Simulation summary

4H-carborundum (P6<sub>3</sub>mc, hexagonal), cadmium replacing silicon, lowest formation energy configuration for each q / r²SCAN (remark: not checked against measurements) / P<sub>min</sub> (q = 0), lowest principal value of the elastic dipole tensor P<sub>ij</sub> (P > 0 for expansion): 11.7 eV / intermediate principal elastic dipole component, charge 0 (sign convention: positive = expansive): 11.7 eV / P<sub>1</sub> in the 0 charge state (elastic dipole principal values ordered P<sub>1</sub> ≥ P<sub>2</sub> ≥ P<sub>3</sub>, positive for dilatation of the crystal): 20.1 eV
o-hafnium(IV) oxide (Pca2<sub>1</sub>, orthorhombic), silicon replacing hafnium complexed with carbon replacing oxygen, lowest formation energy configuration for each q / r²SCAN (remark: not checked against measurements) / lowest eigenvalue of the elastic dipole tensor in charge state +2, with the Fermi level at the VBM (positive for lattice expansion): -14.4 eV / elastic dipole P<sub>mid</sub> (intermediate eigenvalue, positive for outward expansion of the crystal), charge +2, E<sub>F</sub> = VBM: -4.8 eV / largest principal elastic dipole component, q = +2, Fermi level referenced to and set at the VBM (positive sign for lattice dilation): 16.8 eV